With r2SCAN+D3(BJ)-ATM, we obtain for In2CF2 (space group P-3m1) a formation energy of -1.02 eV per atom.